Computed values

Q: What does BLYP give for a (100)-oriented surface of copper zirconium phosphide (CuZrP2) in P4/nmm (7.1 Å film)?
A: The N(E) within ~0.2 eV of EF is 0.313 states/eV per atom.

Q: What does optB86b-vdW give for manganese gallium selenide (Mn2Ga2Se5) in P-3m1 (remark: not the ground state)?
A: The N(E) within ~0.2 eV of EF is 0.253 states/eV per atom and the largest single-site spin moment (m_max) is 4.158 μB.

Task: estimate the r2SCAN meta-GGA result for a (10-11) film of AlB2 (about 10 Å thick).
Answer: N(E) within ~0.2 eV of EF 0.085 states/eV per atom

Task: estimate the HSE12 result for intermetallic Ba2Au5Ga in I4mm.
Answer: N(E) within ~0.2 eV of EF 0.348 states/eV per atom

Task: estimate the DFT (PBEsol) result for a (100)-oriented surface of ytterbium nickel phosphide (YbNi2P2) in I4/mmm (7.7 Å film).
Answer: N(E) within ~0.2 eV of EF 1.151 states/eV per atom

Task: estimate the DFT (PBEsol) result for intermetallic VW2Cr3 in P4/mmm.
Answer: N(E) within ~0.2 eV of EF 0.589 states/eV per atom

Q: What does HSE06 hybrid DFT give for intermetallic RuCoNi2(11-20) in P-6m2 (5.1 Å film) (remark: doubtful: the run may have ended in a false, metastable or unconverged electronic or spin state)?
A: The N(E) within ~0.2 eV of EF is 0.295 states/eV per atom, the DOS spin polarization near EF is 11.55 % and the largest single-site spin moment (m_max) is 2.152 μB.

Task: estimate the HSE06 hybrid DFT result for intermetallic CoCu3Al6(11-20) in P3m1 (6.1 Å film).
Answer: N(E) within ~0.2 eV of EF 0.305 states/eV per atom

Q: What does DFT (PBEsol) give for intermetallic Mg5Pd4In4(101) in I4/m (9.9 Å film)?
A: The N(E) within ~0.2 eV of EF is 0.406 states/eV per atom.

Task: estimate the r2SCAN meta-GGA result for magnesium ruthenium rhodium silicide (MgRuRhSi) in F-43m.
Answer: N(E) within ~0.2 eV of EF 0.270 states/eV per atom and average Fermi velocity 8.395 10⁵ m/s

Task: estimate the r2SCAN+SOC result for a (100)-oriented surface of barium gold silver germanide (BaAuAgGe2) in I-4m2 (6.9 Å film).
Answer: N(E) within ~0.2 eV of EF 0.531 states/eV per atom

Task: estimate the DFT (PBEsol) result for the (11-20) surface of BaMg2Zn2Ge2 in R-3m (11.2 Å film).
Answer: N(E) within ~0.2 eV of EF 0.251 states/eV per atom

Task: estimate the WC result for intermetallic Ta5W4Cu(110) in P4/mmm (9.1 Å film).
Answer: N(E) within ~0.2 eV of EF 0.871 states/eV per atom

Q: What does r2SCAN+rVV10+SOC give for intermetallic La5YAg4(101) in P4/mmm (11.0 Å film)?
A: The N(E) within ~0.2 eV of EF is 1.113 states/eV per atom.

Q: What does DFT-LDA give for intermetallic TaPt2(001) in I4/mmm (8.4 Å film)?
A: The N(E) within ~0.2 eV of EF is 0.780 states/eV per atom.

Q: What does r2SCAN meta-GGA give for intermetallic RuPdGa2(110) in P4/mmm (10.8 Å film) (remark: doubtful)?
A: The N(E) within ~0.2 eV of EF is 0.415 states/eV per atom.

Task: estimate the DFT (PBEsol) result for La2PdCuGe2 in P-6m2.
Answer: N(E) within ~0.2 eV of EF 0.647 states/eV per atom, G_Hill 36.37 GPa, VRH Young's modulus 95.92 GPa, C11 157.6 GPa, C12 84.87 GPa and C13 60.56 GPa

Q: What does GAM give for a (11-20) film of RuCo2PtAl4 (about 8 Å thick ({110} on the underlying cubic axes)) (remark: doubtful)?
A: The N(E) within ~0.2 eV of EF is 0.598 states/eV per atom.

Task: estimate the DFT-LDA result for intermetallic MnCo4Ga5(110) in P4/mmm (4.0 Å film).
Answer: N(E) within ~0.2 eV of EF 1.464 states/eV per atom, DOS spin polarization near EF -65.27 % and largest single-site spin moment (m_max) 3.570 μB

Q: What does DFT (PBEsol) give for intermetallic IrCu8(110) in I4/mmm (10.8 Å film)?
A: The N(E) within ~0.2 eV of EF is 0.476 states/eV per atom.

Q: What does rMS-RPBEl give for intermetallic LaPdAgSn2(100) in P4/nmm (9.1 Å film)?
A: The N(E) within ~0.2 eV of EF is 0.652 states/eV per atom.

Task: estimate the r2SCAN meta-GGA result for a (11-20)-oriented surface of molybdenum nickel silicide (MoNi2Si3) in R3m (5.6 Å film).
Answer: N(E) within ~0.2 eV of EF 0.694 states/eV per atom

Task: estimate the DFT-LDA result for a (010)-oriented surface of manganese iron sulfide (MnFeS3) in P21/m (6.5 Å film) (remark: doubtful).
Answer: N(E) within ~0.2 eV of EF 0.754 states/eV per atom, DOS spin polarization near EF -12.98 % and largest single-site spin moment (m_max) 1.565 μB

Q: What does DFT (PBEsol) give for intermetallic BaIrNiZn(11-20) in R3m (4.3 Å film)?
A: The N(E) within ~0.2 eV of EF is 0.730 states/eV per atom.